LDA (VWN) predicts that cassiterite (tin dioxide) (+1.5% biaxial strain parallel to (001), zero out-of-plane strain) has an average electron effective mass of 0.16 m0. When unstrained SnO2 (P42/mnm) is measured, the electron mass is 0.3 m_e (density-of-states). PBEsol gives Cs4H3F in Pm-3m an average electron effective mass of 0.42 m0. PBEsol predicts that wurtzite CdS in P63mc (at 2 GPa) has an average electron effective mass of 0.12 m0. In experiments on CdS (wurtzite, P63mc) at ambient pressure, the electron mass is 0.21 m_e (300 K). r2SCAN gives tetragonal Al2 Ge1 Mg1 N4 in #82 an average electron effective mass of 0.28 m0. PBEsol gives zinc-blende Si0.5Ge0.5 in #216 (under biaxial strain of -1% in the (001) plane) an average electron effective mass of 0.26 m0. PBEsol+D3(BJ) predicts that rhombohedral potassium lanthanum sulfide in #166 has an average electron effective mass of 0.67 m0. PBEsol gives trigonal C2 Pt1 Rb2 in #164 (under biaxial strain of +1.5% in the (0001) plane) an average electron effective mass of 0.27 m0. PW91 predicts that c-boron nitride (under biaxial strain of +1% in the (111) plane) has an average electron effective mass of 0.39 m0.